AlCu₅La₁₂S₁₆Se₁₂Si₃ (P1) / rev-vdW-DF2 / heat of formation -1.61 eV per atom
CPN3 (R-3c) / r2SCAN+rVV10 / heat of formation 0.08 eV per atom
silver cadmium iron fluoride Ag₃CdFe₃F₁₄ (R-3m) / r2SCAN / heat of formation -2.16 eV per atom
manganese sulfide MnS (P4/nmm) / HSE06 / heat of formation -1.09 eV per atom; vs lab value: MnS (cubic): formation enthalpy -214.2 kJ/mol (298 K)